DFT results

| Formula | Space group | Case | Theory | Remark | Result |
|---|---|---|---|---|---|
| ordered InSe$_{0.5}$S$_{0.5}$ | - | sheet | DFT (PBE) | - | average distance from each atom to its closest neighbor 2.619 Å; vertical distance between the top and bottom atoms 5.279 Å; a-axis lattice constant 4.008 Å; mean bond length between the In site and its 4 nearest neighbours 2.672 Å |
| lead nickel tungstate (Pb$_{2}$NiWO$_{6}$) | Fm$\bar{3}$m | +2% [001] uniaxial strain, lateral dimensions fixed | DFT (r2SCAN) | - | average distance from each atom to its closest neighbor 2.119 Å; shortest Pb–neighbor distance in the first coordination shell 2.811 Å; maximum distance from Pb to its first-shell neighbors 2.839 Å |
| CoNi$_{4}$Si$_{10}$ | R$\bar{3}$m | +1.5% [0001] uniaxial strain, lateral dimensions fixed | DFT (PBE) | - | average distance from each atom to its closest neighbor 2.340 Å; shortest Ni–neighbor distance in the first coordination shell 2.344 Å; maximum distance from Ni to its first-shell neighbors 2.420 Å |
| ordered Si$_{1.5}$Ge$_{1.5}$N$_{4}$ | Pm | sheared by +4.5% between the [100] and [010] axes | DFT (PBE) | - | average distance from each atom to its closest neighbor 1.771 Å; shortest Ge–neighbor distance in the first coordination shell 1.823 Å; maximum distance from Ge to its first-shell neighbors 1.870 Å |
| HfSSe | - | sheet, +2% equibiaxial in-plane strain | DFT (r2SCAN) | - | average distance from each atom to its closest neighbor 2.594 Å; vertical distance between the top and bottom atoms 3.200 Å; shortest Se–neighbor distance in the first coordination shell 2.671 Å; maximum distance from Se to its first-shell neighbors 2.698 Å |
| Ti$_{2}$Ga$_{2}$SnGe | P4mm | +1% [110] uniaxial strain, lateral dimensions fixed | DFT (PBEsol) | - | average distance from each atom to its closest neighbor 2.654 Å; shortest Ti–neighbor distance in the first coordination shell 2.735 Å; maximum distance from Ti to its first-shell neighbors 2.882 Å |
| SiGe | P63mc | +1.5% shear strain between [11-20] and [1-100] | DFT (PBE) | - | average distance from each atom to its closest neighbor 2.418 Å; shortest Ge–neighbor distance in the first coordination shell 2.419 Å; maximum distance from Ge to its first-shell neighbors 2.454 Å |
| ordered Ge$_{0.125}$Si$_{0.875}$C | P3m1 | sheared by +2.25% between the [1$\bar{1}$00] and [0001] axes | DFT (PBE) | - | average distance from each atom to its closest neighbor 1.897 Å; shortest Si–neighbor distance in the first coordination shell 1.882 Å; maximum distance from Si to its first-shell neighbors 1.913 Å |
| ordered Ta$_{1.5}$Nb$_{0.5}$O$_{5}$ | Pmm2 | (100) plane strained biaxially by +2%, remaining dimensions unchanged | DFT (PBE) | - | average distance from each atom to its closest neighbor 1.947 Å; shortest Nb–neighbor distance in the first coordination shell 1.893 Å; maximum distance from Nb to its first-shell neighbors 2.308 Å |
| LiMn2O3 | C2/c | +3% biaxial strain in the (100) plane, other dimensions held | DFT (PBEsol) | not the ground state | average distance from each atom to its closest neighbor 2.028 Å; shortest Li–neighbor distance in the first coordination shell 2.147 Å; maximum distance from Li to its first-shell neighbors 2.220 Å |
| molybdenum(IV) telluride (MoTe$_{2}$) | - | sheet, uniaxially strained by +1.2% along a shortest lattice vector | DFT (PBEsol) | - | average distance from each atom to its closest neighbor 2.698 Å; vertical distance between the top and bottom atoms 3.592 Å; shortest Mo–neighbor distance in the first coordination shell 2.698 Å; maximum distance from Mo to its first-shell neighbors 2.706 Å; in-plane lateral strain -0.258 % |
| Al2NP | R3m | +1.6% uniaxial strain along [1-100], other dimensions held | DFT (r2SCAN) | - | average distance from each atom to its closest neighbor 2.031 Å; shortest Al–neighbor distance in the first coordination shell 1.899 Å; maximum distance from Al to its first-shell neighbors 2.107 Å |
| WMo$_{2}$N$_{3}$ | C2/m | (001) plane strained biaxially by +3%, remaining dimensions unchanged | DFT (PBEsol) | - | average distance from each atom to its closest neighbor 2.190 Å; shortest W–neighbor distance in the first coordination shell 2.180 Å; maximum distance from W to its first-shell neighbors 2.197 Å |
| NbPtSe4 | P2/m | using the VPtSe4 cell parameters | PBE+D3(BJ) | - | average distance from each atom to its closest neighbor 2.541 Å; mean bond length between the Nb site and its 6 nearest neighbours 2.581 Å |
| Fe$_{4}$C | Pm$\bar{3}$m | lattice fixed to that of Fe$_{4}$N | DFT (LDA) | - | average distance from each atom to its closest neighbor 1.974 Å; mean bond length between the C site and its 6 nearest neighbours 1.823 Å |
| YSc$_{2}$N$_{3}$ | C2/m | (100) plane strained biaxially by +1%, remaining dimensions unchanged | DFT (PBE) | - | average distance from each atom to its closest neighbor 2.306 Å; shortest Sc–neighbor distance in the first coordination shell 2.291 Å; maximum distance from Sc to its first-shell neighbors 2.350 Å |